Q: What does PBEsol give for the (110) surface of Au in Im-3m (6.9 Å film) (remark: doubtful)?
A: The mean density of states in a window of roughly ±0.2 eV centred on EF is 0.309 states/eV per atom.

Q: What does HSE06 give for an orthorhombic S4SnTi(110) slab in Imma (12.5 Å slab)?
A: The theoretical bandgap is 1.3 eV.

Task: estimate the PBEsol result for the (100) surface of Si3CGe2 in I-4m2 (3.6 Å film).
Answer: ionisation energy 4.3 eV

Q: What does SevenNet-0 (machine-learned potential) give for monoclinic As4Be4Ge3P4Si in Cm?
A: The atomic volume is 19 Å3/atom.

Task: estimate the PBE result for BaPt2S3 in P41212.
Answer: formation energy -1.0 eV per atom

Task: estimate the HSE06@PBE result for orthorhombic AlIn2P2Sb in Imm2.
Answer: theoretical bandgap 0.9 eV

Task: estimate the PBE+D3 result for the (10-10) surface of InAlS3 in R-3 (3.7 Å film).
Answer: ionisation energy 6.4 eV

Task: estimate the HSE06+D3(BJ) result for the (11-20) surface of LiInTe2 in P3m1 (4.5 Å film).
Answer: ionisation energy 6.4 eV

Q: What does r2SCAN give for L12 Pd3Au in Pm-3m?
A: The incompressibility is 178 GPa.

Task: estimate the r2SCAN result for a rhombohedral MoNW(11-20) slab in R3m (4.3 Å slab).
Answer: work function φ 4.1 eV

Task: estimate the r2SCAN result for the (110) surface of IrO2 in Pa-3 (3.4 Å film).
Answer: mean nearest-neighbour distance 1.893 angstrom, slab thickness between the outermost nuclei 3.135 angstrom and minimum distance between any two atoms 1.881 angstrom

Task: estimate the PBE result for the (100) surface of TiSi in Cmmm (7.2 Å film).
Answer: mean density of states in a window of roughly ±0.2 eV centred on EF 0.711 states/eV per atom

Task: estimate the HSE06@PBE result for a rhombohedral O2PbSn(11-20) slab in R3m (5.7 Å slab).
Answer: theoretical bandgap 1.7 eV

Task: estimate the HSE06 result for a neutral N vacancy (site 3 of 6) in GaAlN2 in Cm (24-atom cell).
Answer: theoretical largest gap near EF 2.608 eV and theoretical E_LUMO − E_HOMO 0.000 eV

Task: estimate the LDA result for an ultrathin sheet of monoclinic Bi3S2SbSe3Te in Cm (layer count 2).
Answer: theoretical bandgap 0.3 eV

Q: What does PBE0 give for monoclinic GeO8Si2Sn in C2 (remark: doubtful: it includes the strain energy of another functional's geometry)?
A: The SnSiO4–GeSiO4 mixing energy (C2221 endmembers as reference) is 1.214 meV per atom.

Q: What does MACE-MPA-0+D3(BJ) (machine-learned potential) give for the V_O (q = 0) defect (next to 2 Ti and 1 Zr) in tetragonal zirconium titanate in I-4m2 (biaxially strained by +1.6% in the (001) plane, supercell of 30 atoms, pure-element chemical potentials)?
A: The energy of formation is 4.9 eV.

Q: What does MACE-MPA-0 (machine-learned potential) give for orthorhombic CdMg2O4Zn in Amm2?
A: The G_Hill is 27.51 GPa, the Hill-averaged Young's modulus is 75.19 GPa, the Γ-point frequency of the computational cell's topmost phonon branch is 565.2 cm^-1, the CdZn3O4–CdMg3O4 mixing energy (Amm2 endmembers as reference) is -1.585 meV per atom, the VRH Poisson's ratio is 0.366 and the polycrystalline P-wave velocity is 5.508 km s⁻¹.

Q: What does PBEsol give for triclinic GeMg4N8SiSn2 in P1 (remark: doubtful)?
A: The mh* (harmonic average over directions) is 0.618 m_e.

Task: estimate the PBE+D3 result for monoclinic Ge5Pb in C2/m.
Answer: incompressibility 46 GPa

Q: What does PBEsol give for an orthorhombic BaPb(010) slab in Cmcm (19.4 Å slab) (remark: doubtful: it includes the strain energy of another functional's geometry)?
A: The specific surface energy is 0.3 J/m^2.

Q: What does PBE give for monoclinic GeN8Si5 in Pm?
A: The formation energy is -0.9 eV per atom.

Task: estimate the LDA result for a cubic CdLi3(110) slab in Fm-3m (13.9 Å slab).
Answer: work function φ 2.9 eV

Task: estimate the PBE+D3(BJ) result for a monoclinic MgO3Zn2(100) slab in C2/m (13.4 Å slab).
Answer: ionisation energy 4.5 eV

Q: What does PBE give for monoclinic As3Ga4In2P3 in Cm?
A: The atomic volume is 24 Å3/atom.

Q: What does HSE06@PBE give for a trigonal GaInP2(11-20) slab in P3m1 (4.0 Å slab)?
A: The conduction band minimum below the vacuum level is 3.5 eV.

Task: estimate the HSEsol result for a monoclinic hafnium titanate(010) slab in Pc (14.8 Å slab).
Answer: theoretical bandgap 4.6 eV
When HfTiO4 (orthorhombic, Pbcn) is measured, the optical gap is 3.42 eV (film, annealed, indirect allowed transition, XPS Hf:Ti 0.38:0.62, optical absorption).

Task: estimate the r2SCAN+D3(BJ) result for the V_S (q = 0) defect (next to 3 Ti) in hexagonal NbS4Ti in P-6m2 (cell size N_atoms = 24).
Answer: average outward breathing displacement of the defect's nearest neighbours 0.270 angstrom

Q: What does rVV10 give for the V_B (q = 0) defect in r-boron nitride in R3m (in the nitrogen-rich limit, using a cell of 50 atoms)?
A: The energy of formation is 7.2 eV.

Q: What does PBE give for a zincblende indium bismuthide(110) slab (19.4 Å slab) (remark: doubtful)?
A: The mean density of states in a window of roughly ±0.2 eV centred on EF is 0.064 states/eV per atom.

Task: estimate the PBE+D3(BJ) result for the In_Sn defect in tetragonal C4GeSiSn2 in P-4m2 (substitution level 1/8) (remark: doubtful).
Answer: net spin magnetic moment per cell 0.000 μB and maximum atom-resolved spin moment 0.000 μB

Task: estimate the PBEsol result for an ultrathin sheet of germanium arsenide.
Answer: conduction band minimum below the vacuum level 3.9 eV